First-principles data

Q: What does r2SCAN shifted to the HSE06 gap give for skutterudite cobalt triarsenide (space group Im-3)?
A: The 589 nm absorption coefficient due to k-conserving transitions is 17 per μm and the ideal solar cell efficiency for a 0.5 μm thick absorber with direct absorption only is 17.5 %.

Task: estimate the r2SCAN+rVV10 shifted to the HSE06 gap result for AgSc5Se8 (space group F-43m).
Answer: 589 nm absorption coefficient due to k-conserving transitions 0.024 per μm and ideal solar cell efficiency for a 0.5 μm thick absorber with direct absorption only 13.3 %

Task: estimate the r2SCAN+U shifted to the HSE06 gap result for A-site-ordered perovskite Fe$_4$Cu$_3$GdO$_{12}$.
Answer: 589 nm absorption coefficient due to k-conserving transitions 2.2 per μm and ideal solar cell efficiency for a 0.5 μm thick absorber with direct absorption only 20.8 %

Q: What does r2SCAN shifted to the HSE06 gap give for YbMgNiH4 (space group P213)?
A: The 589 nm absorption coefficient due to k-conserving transitions is 0.00 per μm and the ideal solar cell efficiency for a 0.5 μm thick absorber with direct absorption only is 11.6 %.

Task: estimate the r2SCAN shifted to the HSE06 gap result for Tm2Ru2O7 (space group Fd-3m).
Answer: 589 nm absorption coefficient due to k-conserving transitions 9.4 per μm and ideal solar cell efficiency for a 0.5 μm thick absorber with direct absorption only 21.4 %

Q: What does r2SCAN shifted to the HSE06 gap give for NaTl2RuF6 (space group Fm-3m)?
A: The 589 nm absorption coefficient due to k-conserving transitions is 0.00 per μm and the ideal solar cell efficiency for a 0.5 μm thick absorber with direct absorption only is 0.2 %.

Task: estimate the r2SCAN shifted to the HSE06 gap result for Eu(BH4)3 (space group Fm-3c).
Answer: 589 nm absorption coefficient due to k-conserving transitions 0.00 per μm and ideal solar cell efficiency for a 0.5 μm thick absorber with direct absorption only 6.3 %

Q: What does r2SCAN shifted to the HSE06 gap give for V$_4$SnS$_8$ (space group F-43m)?
A: The 589 nm absorption coefficient due to k-conserving transitions is 8.4 per μm and the ideal solar cell efficiency for a 0.5 μm thick absorber with direct absorption only is 30.4 %.

Q: What does r2SCAN shifted to the HSE06 gap give for c-Zr3N4 (space group I-43d)?
A: The 589 nm absorption coefficient due to k-conserving transitions is 0.091 per μm and the ideal solar cell efficiency for a 0.5 μm thick absorber with direct absorption only is 8.4 %.

Task: estimate the r2SCAN shifted to the HSE06 gap+SOC result for Rb4U3SnO12 (space group Im-3m).
Answer: 589 nm absorption coefficient due to k-conserving transitions 0.00 per μm and ideal solar cell efficiency for a 0.5 μm thick absorber with direct absorption only 12.7 %

Q: What does r2SCAN shifted to the HSE06 gap give for AuAlCr4S8 (space group F-43m)?
A: The 589 nm absorption coefficient due to k-conserving transitions is 1.8 per μm and the ideal solar cell efficiency for a 0.5 μm thick absorber with direct absorption only is 20.9 %.

Task: estimate the r2SCAN shifted to the HSE06 gap result for Cr$_4$NiZnS$_8$ (space group F-43m).
Answer: 589 nm absorption coefficient due to k-conserving transitions 21 per μm and ideal solar cell efficiency for a 0.5 μm thick absorber with direct absorption only 18.8 %

Q: What does r2SCAN shifted to the HSE06 gap give for BiCoTh (space group F-43m)?
A: The 589 nm absorption coefficient due to k-conserving transitions is 72 per μm and the ideal solar cell efficiency for a 0.5 μm thick absorber with direct absorption only is 16.2 %.

Task: estimate the r2SCAN shifted to the HSE06 gap result for Ba4Pu3MoO12 (space group Im-3m).
Answer: 589 nm absorption coefficient due to k-conserving transitions 17 per μm and ideal solar cell efficiency for a 0.5 μm thick absorber with direct absorption only 24.6 %

Task: estimate the r2SCAN shifted to the HSE06 gap result for MgNbIrZn (space group F-43m).
Answer: 589 nm absorption coefficient due to k-conserving transitions 79 per μm and ideal solar cell efficiency for a 0.5 μm thick absorber with direct absorption only 6.8 %

Q: What does r2SCAN shifted to the HSE06 gap give for Li2CuSb (space group F-43m)?
A: The 589 nm absorption coefficient due to k-conserving transitions is 15 per μm and the ideal solar cell efficiency for a 0.5 μm thick absorber with direct absorption only is 10.0 %.

Task: estimate the r2SCAN+U shifted to the HSE06 gap result for MnPb$_2$TeO$_6$ (space group Fm-3m).
Answer: 589 nm absorption coefficient due to k-conserving transitions 0.00 per μm and ideal solar cell efficiency for a 0.5 μm thick absorber with direct absorption only 3.1 %

Q: What does r2SCAN shifted to the HSE06 gap give for SnIrV (space group F-43m)?
A: The 589 nm absorption coefficient due to k-conserving transitions is 87 per μm and the ideal solar cell efficiency for a 0.5 μm thick absorber with direct absorption only is 20.0 %.

Task: estimate the r2SCAN shifted to the HSE06 gap result for SnRuNbLi (space group F-43m).
Answer: 589 nm absorption coefficient due to k-conserving transitions 73 per μm and ideal solar cell efficiency for a 0.5 μm thick absorber with direct absorption only 13.5 %

Q: What does r2SCAN shifted to the HSE06 gap give for Cd6PdO8 (space group Fm-3m)?
A: The 589 nm absorption coefficient due to k-conserving transitions is 0.00 per μm and the ideal solar cell efficiency for a 0.5 μm thick absorber with direct absorption only is 1.7 %.

Q: What does r2SCAN shifted to the HSE06 gap give for UPbBa$_2$O$_6$ (space group Fm-3m)?
A: The 589 nm absorption coefficient due to k-conserving transitions is 0.00 per μm and the ideal solar cell efficiency for a 0.5 μm thick absorber with direct absorption only is 0.8 %.

Q: What does r2SCAN shifted to the HSE06 gap give for Np$_3$AgRb$_4$O$_{12}$ (space group Im-3m)?
A: The 589 nm absorption coefficient due to k-conserving transitions is 0.00 per μm and the ideal solar cell efficiency for a 0.5 μm thick absorber with direct absorption only is 1.9 %.

Task: estimate the r2SCAN+U shifted to the HSE06 gap result for Mn$_2$La$_2$O$_7$ (space group Fd-3m).
Answer: 589 nm absorption coefficient due to k-conserving transitions 0.78 per μm and ideal solar cell efficiency for a 0.5 μm thick absorber with direct absorption only 18.8 %

Task: estimate the r2SCAN shifted to the HSE06 gap result for AuAsF$_6$ (space group Ia-3).
Answer: 589 nm absorption coefficient due to k-conserving transitions 0.00 per μm and ideal solar cell efficiency for a 0.5 μm thick absorber with direct absorption only 5.1 %

Q: What does r2SCAN shifted to the HSE06 gap give for petzite (AuAg$_3$Te$_2$)?
A: The 589 nm absorption coefficient due to k-conserving transitions is 23 per μm and the ideal solar cell efficiency for a 0.5 μm thick absorber with direct absorption only is 17.7 %.

Task: estimate the r2SCAN shifted to the HSE06 gap result for GaZnIrTi (space group F-43m).
Answer: 589 nm absorption coefficient due to k-conserving transitions 57 per μm and ideal solar cell efficiency for a 0.5 μm thick absorber with direct absorption only 16.0 %

Q: What does r2SCAN shifted to the HSE06 gap give for CaF2-type uranium dinitride?
A: The 589 nm absorption coefficient due to k-conserving transitions is 24 per μm and the ideal solar cell efficiency for a 0.5 μm thick absorber with direct absorption only is 21.7 %.

Q: What does r2SCAN shifted to the HSE06 gap+SOC give for PuCaK$_2$O$_6$ (space group Fm-3m)?
A: The 589 nm absorption coefficient due to k-conserving transitions is 0.00 per μm and the ideal solar cell efficiency for a 0.5 μm thick absorber with direct absorption only is 17.5 %.

Q: What does r2SCAN shifted to the HSE06 gap give for Pu$_3$CaCs$_4$O$_{12}$ (space group Im-3m)?
A: The 589 nm absorption coefficient due to k-conserving transitions is 7.8 per μm and the ideal solar cell efficiency for a 0.5 μm thick absorber with direct absorption only is 18.2 %.

Q: What does r2SCAN shifted to the HSE06 gap give for IrCu$_6$O$_8$Cl (space group Fm-3m)?
A: The 589 nm absorption coefficient due to k-conserving transitions is 0.00 per μm and the ideal solar cell efficiency for a 0.5 μm thick absorber with direct absorption only is 12.6 %.

Task: estimate the r2SCAN+rVV10 shifted to the HSE06 gap result for La2ZnSe4 (space group Fd-3m).
Answer: 589 nm absorption coefficient due to k-conserving transitions 1.4 per μm and ideal solar cell efficiency for a 0.5 μm thick absorber with direct absorption only 17.9 %

Task: estimate the r2SCAN shifted to the HSE06 gap result for MnEu$_2$H$_6$ (space group Fm-3m).
Answer: 589 nm absorption coefficient due to k-conserving transitions 69 per μm and ideal solar cell efficiency for a 0.5 μm thick absorber with direct absorption only 20.8 %